With DFT (LDA), we obtain for Ga2B2N3As [Pmm2] (P = 2 GPa) a me* of 0.17 m_e.